DFT results

At the DFT (PBEsol) level, Ta5VPt2 (P-4m2) (spins alternating (110) planes) shows a ρ of 17.03 g/cc and a ⟨dNN⟩ of 2.606 Å.
According to PET-OMat-S (machine-learned potential), CaNiSi2 (No. 63) (remark: without LO-TO splitting) has an ω_max(Γ) of 416 cm^-1.
At the PET-OMAD-S (machine-learned potential) level, RbLiZnTe2 (I-4m2) shows a mean atomic volume of 28.6 Å³ per atom.
According to MACE-MPA-0 (machine-learned potential), Zr3Ta4C7 (No. 160) has an E_f of -0.78 eV/atom.
According to PET-OMat-S (machine-learned potential), Nb6V (C2/m) has an E_f of 0.03 eV/atom.
At the DFT (PBEsol) level, In2GaAlN4 (No. 44) (+2% biaxial strain in the (001) plane) shows a harmonic average of the effective mass of holes over crystal directions of 0.714 mₑ, a strain energy of 4.708 meV per atom and an average of the two in-plane principal stresses (tension taken as positive) of 2.705 GPa.
At the HSE06 hybrid DFT level, Na2OsCl6 (No. 148) (-1.5% biaxial strain in the (0001) plane, other dimensions held) shows a net magnetic moment μ of 0.22 μB/atom.
According to WC, ZnHfO3 (No. 148) (remark: doubtful) has a harmonic average of the effective mass of holes over crystal directions of 1.581 mₑ.
According to DFT-LDA, Pt2Co5Cu (No. 65) has a mean atomic volume of 11.5 Å³ per atom.
According to HSE06+D3(BJ), HfVPt2Se8 (No. 10) (spins ferromagnetic) has a net magnetic moment μ of 0.11 μB/atom.
According to EAM (force field), WMo3 (No. 10) (-0.75% uniaxial strain along [001]) has a mean atomic volume of 15.7 Å³ per atom.
At the HSE06 hybrid DFT level, AuRhO2 (No. 166) shows a unit-cell edge length a of 3.095 Å and a ρ of 10.93 g/cc.